DFT results

Formula	System	Functional	Remark	Result
hafnium at the Σ3 (112)[11̄0] symmetric tilt grain boundary in fcc rhodium	substituting for Rh 0.5 Å from the boundary plane, one solute atom per 0.71 nm²	r2SCAN	this method missed its lab check	E_seg vs. substitutional solute in bulk Rh (E_seg < 0: segregation favored) 0.03 eV
Nb at the coincidence interface of Rh(111) with O-terminated α-quartz SiO2(0001)	substituting for Rh 1.4 Å from the interface plane, towards the SiO2, one solute atom per 0.81 nm², matched at 13:4 surface cells, rotated by 13.9°, SiO2 strained by -1.5% and -1.5%	r2SCAN	not checked against measurements; an idealized interface, with no sites tried inside the SiO2; may depend strongly on the coverage	E_seg vs. substitutional solute in bulk Rh (E_seg < 0: segregation favored) -2.36 eV
Ru at the coincidence interface of Rh(111) with TiN(001)	substituting on the most open Rh site, one solute atom per 1.00 nm², matched at 16:11 surface cells, rotated by 4.3°, TiN strained by 2.4% and -0.8%	r2SCAN	not checked against measurements; an idealized interface, with no sites tried inside the TiN	E_seg vs. substitutional solute in bulk Rh (E_seg < 0: segregation favored) 0.04 eV
Ag at the Rh(111)/α-Al₂O₃(0001) coincidence interface with Al-terminated α-Al₂O₃	one solute atom per 0.75 nm², matched at 3:1 surface cells, rotated by 30°, Al2O3 strained by -2.2% and -2.2%	PBEsol	not checked against measurements; an idealized interface, with no sites tried inside the Al2O3; the cell's two interfaces act on each other across the thin layer	segregation energy at the most stable site, relative to a substitutional site in bulk Rh (negative = favorable segregation) -0.37 eV
W at the coincidence interface of Rh(111) with two sheets of graphene	one solute atom per 0.81 nm², matched at 13:16 surface cells, rotated by 13.9°, graphene strained by -1.6% and -1.6%	rev-vdW-DF2	not checked against measurements; an idealized interface, with no sites tried inside the graphene	segregation energy at the most stable site, relative to a substitutional site in bulk Rh (negative = favorable segregation) -0.38 eV